Simulation summary

r2SCAN ΔSCF on r2SCAN+rVV10 geometries predicts that an In atom (bonded to 3 C, and to O of the surface) of intact adsorbed (3-dimethylaminopropyl)dimethylindium on amorphous InGaZnO4 with 6.9 OH per nm² (coverage 0.86 per nm²) (remark: its lab check passed, but had no case like this; one small patch, and a learned potential made the glass; the surface is metastable, as it has a lower form; partly dissociated, with a bond stretched by over 18%; its calibration, in a metal, may not carry over; a bond of the surface opens) has an In 3d5/2 core-level binding energy (CLBE, from the surface's pre-adsorption vacuum level, aligned to one measured peak) of 448.55 eV.
PBEsol ΔSCF on r2SCAN+rVV10 geometries gives an In atom (in C2H6In; bonded to 2 C, and to 2 S of the surface) of the adsorbed product of the step S-H* + InMe3 → S-InMe2* + CH4 on zinc-blende ZnS(110) at 1 ML H₂S (one per top Zn), a third of it split into SH and H (coverage 0.82 per nm²) (remark: its lab check passed, but had no case like this; the surface is metastable, as it has a lower form; its calibration, in a metal, may not carry over; the product may have lower forms) an In 3d5/2 core-level binding energy (CLBE, from the surface's pre-adsorption vacuum level, aligned to one measured peak) of 449.35 eV.
PBEsol ΔSCF on r2SCAN+rVV10 geometries predicts that an In atom (in C2H6In; bonded to 2 C, and to 3 W of the surface) of the adsorbed product of the step InMe3 → InMe2* + Me* on (110) surface of tungsten with a 2×1 superstructure of oxygen in threefold hollows at half-monolayer coverage (coverage 0.88 per nm²) (remark: its lab check passed, but had no case like this; its calibration, in a metal, may not carry over; the product may have lower forms) has an In 3d5/2 BE (vs. E_F, one-point calibration to experiment) of 444.02 eV.
HSE06 ΔSCF on r2SCAN+rVV10 geometries predicts that an In atom (bonded to 2 C, and to O of the surface) of intact adsorbed InMe3 on bare amorphous Al2O3 (coverage 0.90 per nm²) (remark: its lab check passed, but had no case like this; one small patch, and a learned potential made the glass; partly dissociated, with a bond stretched by over 18%; its calibration, in a metal, may not carry over; at best metastable, as a reacted form is lower) has an In 3d5/2 core-level binding energy (CLBE, from the surface's pre-adsorption vacuum level, aligned to one measured peak) of 450.97 eV.
r2SCAN ΔSCF on r2SCAN+rVV10 geometries gives a surface In atom (bonded to 3 P, and to O of the adsorbate; 0.5 Å below the adsorbate-free surface's top heavy atom) beside intact adsorbed H2O on bare InP(110) surface (coverage 0.68 per nm²) (remark: its lab check passed, but had no case like this; its calibration, in a metal, may not carry over) an In 3d5/2 core-level binding energy (CLBE, from the surface's pre-adsorption vacuum level, aligned to one measured peak) of 449.36 eV.
PBEsol ΔSCF on r2SCAN+rVV10 geometries gives a surface In atom (bonded to 5 O; 1.5 Å below the adsorbate-free surface's top heavy atom) beside the adsorbed product of the step O-H* + GaMe3 → O-GaMe2* + CH4 on hydroxyl-terminated bixbyite In₂O₃(111) with 3.4 bridging OH groups per square nanometer (coverage 0.56 per nm²) (remark: its lab check passed, but had no case like this; its calibration, in a metal, may not carry over; the product may have lower forms) an In 3d5/2 core-level binding energy (CLBE, from the surface's pre-adsorption vacuum level, aligned to one measured peak) of 448.67 eV.
PBEsol ΔSCF on r2SCAN+rVV10 geometries predicts that a surface In atom (bonded to 3 As, and to S of the adsorbate; 0.2 Å below the adsorbate-free surface's top heavy atom) beside the adsorbed product of the step H2S → SH* + H* (H2S dissociates at a bond to H) on bare InAs(110) surface (coverage 0.64 per nm²) (remark: its lab check passed, but had no case like this; its calibration, in a metal, may not carry over; the product may have lower forms) has an In 3d5/2 core-level binding energy (CLBE, from the surface's pre-adsorption vacuum level, aligned to one measured peak) of 448.89 eV.